Calculated properties

Q: What does r2SCAN+rVV10//rev-vdW-DF2 give for the reaction SiH2I2* → SiH2I* + I* on Ni/Si-terminated NiSi(111) precovered with 8.6 CO per nm² (1.16 nm² cell) (remark: the same calculation in rev-vdW-DF2 missed its lab check on clean surfaces' barriers; the surface itself rearranges; the layer rearranges into a higher form than its reference, and a lower one may exist)?
A: The reverse activation barrier from the separately adsorbed products is 2.76 eV.